DFT results

Within r2SCAN+rVV10//rev-vdW-DF2, the H-elimination step cyclo[CCCH₂CH₂CCHCH₂CH]* → cyclo[CCCH₂CHCCHCH₂CH]* + H* on an Ir(111) slab (remark: not checked against measurements) is found to have a ΔE of reaction with adsorbates at infinite separation of 0.03 eV.
the gas-phase dissociative ionization e⁻ + Nb(NtBu)(NEt2)2 → Nb(NtBu)(NEt2) + NEt2⁺ (rearranged) + 2 e⁻ was studied in PBE0-D3(BJ)//ωB97X-D3(BJ) (remark: not checked against measurements; a ground state's spin is unsure), where its thermochemical reaction threshold ΔE(0 K) equals 8.94 eV.
A Ga atom (bonded to 5 O at 1.88 to 2.02 Å) (the higher in coupling of 2 such) in amorphous In-Ga oxide (In:Ga = 1:5) (defect-free, quenched sample 2) was studied in LAK on r2SCAN geometries (remark: such values missed their lab check; a learned potential made the glass), where its ⁷¹Ga quadrupolar coupling constant C_Q equals 22.4 MHz.
The reaction Si-H* + MoO2Cl2 → Si-(MoO2Cl2·H)* on H/4H-SiC(0001) (one H on every first-layer Si) (0.98 nm² surface unit cell) was studied in r2SCAN+rVV10 (remark: not checked against measurements; on the hexagonally stacked one of this polytype's two terraces), where its reaction energy with the products still adsorbed, referenced to the separated reactants equals -0.76 eV.